First-principles data

triclinic CaAsP$_2$ (P$\bar{1}$, no. 2) was studied in SOGGA11-X, where its computed band gap equals 2.66 eV. the (11$\bar{2}$0) hexagonal MgPbSSe surface (P$\bar{6}$m2, no. 187) (film 6.0 angstroms in thickness) was studied in HISS, where its computed band gap equals 1.32 eV. Within r²SCAN, the (001) tetragonal Hf$_2$TiO$_6$ surface (P4$_2$/mnm, no. 136) (film 18.7 angstroms in thickness) is found to have a computed band gap of 3.10 eV. Within M08-SO, monoclinic BaCa$_4$TeSe$_4$ (C2/m, no. 12) is found to have a computed band gap of 4.39 eV.